Calculated properties

When LaNi$_2$Si$_2$ in P4/nmm, #129 is calculated with vdW-DF3-opt1, the mean density of states in a window of roughly ±0.4 eV centred on E$_F$ is 0.636 states/eV per atom.
We ran TM on a neutral Ga vacancy (V$_{Ga}$) (12-fold site) in Sc$_3$IrGa$_5$ in P31m, #157 (calculated in a cell of 27 atoms) and found that its mean density of states in a window of roughly ±0.4 eV centred on E$_F$ is 0.452 states/eV per atom.
We ran HISS on a Ti-on-vanadium substitution (Ti$_{V}$) (site 2 of 2) in V$_3$Mo$_8$ in C2/m, #12 (1 in every 9 substituted) and found that its mean density of states in a window of roughly ±0.4 eV centred on E$_F$ is 0.430 states/eV per atom.
When HfZr$_7$S$_4$ in P$\bar{3}$m1, #164 (middle dopant pair) is calculated with PBEsol, the mean density of states in a window of roughly ±0.4 eV centred on E$_F$ is 0.579 states/eV per atom and the defect pairing energy (negative when pairing is favourable) is -0.003 eV.
We ran r2SCAN on a Ca-on-Ba substitution (Ca$_{Ba}$) (10-fold site) in barium iridate (BaIrO$_3$) in C2/c, #15 (1 in every 6 substituted) and found that its mean density of states in a window of roughly ±0.4 eV centred on E$_F$ is 0.583 states/eV per atom.
When Mg2RhIn in Cmcm is calculated with PBEsol, the mean density of states in a window of roughly ±0.4 eV centred on E$_F$ is 0.435 states/eV per atom and the energy relative to the composition-weighted average of Rh$_3$In and Mg$_3$In in their P63/mmc forms is -226.1 meV atom⁻¹.
We ran rev-vdW-DF2 on a neutral Ir vacancy (V$_{Ir}$) in RuIrCu$_2$Al$_8$ in P422, #89 (calculated in a cell of 48 atoms) and found that its mean density of states in a window of roughly ±0.4 eV centred on E$_F$ is 0.422 states/eV per atom.
We ran SCAN+rVV10 on a neutral Ru-on-Br antisite defect (Ru$_{Br}$) in K2PtCl6-type K$_2$RuBr$_6$ (calculated in a cell of 36 atoms) and found that its mean density of states in a window of roughly ±0.4 eV centred on E$_F$ is 0.312 states/eV per atom and its maximum atom-resolved spin moment is 1.149 μB.
When Y6In2N in Fm-3m is calculated with HSE06 (remark: doubtful), the mean density of states in a window of roughly ±0.4 eV centred on E$_F$ is 0.650 states/eV per atom.
We ran MS0 on pyrochlore europium stannate and found that its mean density of states in a window of roughly ±0.4 eV centred on E$_F$ is 0.290 states/eV per atom, its spin polarization near E$_F$ is 99.42 % and its maximum atom-resolved spin moment is 5.976 μB.
When an Au-on-Pt substitution (Au$_{Pt}$) in L12 PtNi$_3$ (1 in every 8 substituted) is calculated with PBEsol, the mean density of states in a window of roughly ±0.4 eV centred on E$_F$ is 1.502 states/eV per atom, the spin polarization near E$_F$ is -50.52 %, the cell spin magnetic moment is 17.72 μB and the maximum atom-resolved spin moment is 0.656 μB.
When B substituting for C in TiNb4C4 in I4/m (1 in 16) is calculated with r²SCAN+D3(BJ)-ATM, the mean density of states in a window of roughly ±0.4 eV centred on E$_F$ is 0.390 states/eV per atom.